Compound; Case; Theory; Remark; Barrier height from the adsorbed reactant to the transition state [eV]
surface reaction CH3CH2CH3_ads → CH3CH2CH2_ads + H_ads on single-crystal Mo(321); -; RPBE//rev-vdW-DF2; the reactant is unbound in this method, so this means little; 0.65
reaction Si(CH3)(N(C(CH3)(NCH3))(CH3))* → Me-amd* + SiCH3* on Ru(0001); Me-amd: N,N'-dimethylacetamidinate; r2SCAN+rVV10//rev-vdW-DF2; the same calculation in rev-vdW-DF2 missed its lab check; 0.31